DFT results

At the DFT-PBE level, a Ru_{Fe} center in filled skutterudite LaFe4Sb12 (25% Ru doping) shows a net magnetic moment of the simulation cell (spin only) of 0.211 μ_B and a largest local magnetic moment (spin contribution) of 0.085 μ_B. At the DFT-PBE level, a neutral Sn_{i} center in GeSiCSn (space group P3m1) (36 atoms/cell) shows a near-Fermi-level density of states (DOS, window half-width ≈ 0.4 eV) of 0.159 states/eV per atom. At the PET-OMat-S (machine-learned potential) level, TaMo2WCN3 (space group P3m1) shows a V/N of 10.5 A^3/atom. At the DFT-PBE level, the Si2GeSn(11-20) surface (space group R3m) (H-passivated thin film, t = 6.2 Å) shows a distance between the slab's top and bottom atomic planes, not counting H of 4.339 angstrom and a shortest distance between non-H atoms of 2.379 angstrom.